Calculated properties

* intermetallic Co4NiAg3 in R-3m, rhombohedral: EAM (force field) C44 42.94 GPa, Poisson's ratio (Voigt–Reuss–Hill average) 0.354, longitudinal sound velocity vl (polycrystalline) 4.804 km/s, transverse acoustic velocity vT in polycrystalline form 2.282 km/s, Debye temperature (elastic) 319.8 K
* K3TaSe4 (potassium tantalum selenide) in I-42m, tetragonal: HSE (remark: doubtful) directional harmonic mean hole mass ⟨1/mh*⟩⁻¹ 3.609 m_e
* intermetallic Ba4Zn2Al in R-3m, rhombohedral: r²SCAN volume per atom 39.4 Å^3/atom
* BaSrCo4P8 (barium strontium cobalt phosphide) in P4/mmm, tetragonal, (001) biaxial strain, ε = +2%: r²SCAN DOS near EF (about ±0.4 eV) 0.530 states/eV per atom, average in-plane normal stress (+ tensile, − compressive) 4.154 GPa
* ScNd2NO3 in I4mm, tetragonal: HSE12s calculated E_gap 2.59 eV
* intermetallic FeCoIn in I4mm, tetragonal: GGA-PBEsol softest optical mode frequency at q = 0 (negative if unstable) 154.2 1/cm
* intermetallic CuNbMo14 in Cmmm, orthorhombic, at a pressure of 4 GPa: r²SCAN volume per atom 15.4 Å^3/atom
* intermetallic TaCo in Pm-3m, cubic, -3% equibiaxial strain in (001), other strain components zero: r2SCAN+SOC (remark: not the ground state) calculated E_gap 0.00 eV
* Zn2Hg2SSe3 in R3m: r²SCAN formation energy -0.53 eV per atom
* magnesium dodecaboride (MgB12), 2D slab: LDA (remark: doubtful: it includes the strain energy of another functional's geometry) formation energy 1.12 eV per atom
* intermetallic VPd3 in Pm-3m, cubic, (001) biaxial strain, ε = +0.5%: WC (remark: doubtful) mean Fermi speed 2.080 10⁵ m/s
* Sc5HfN5 (scandium hafnium nitride) in C2/m, monoclinic, at a pressure of 9 GPa: HSE DOS near EF (about ±0.4 eV) 0.220 states/eV per atom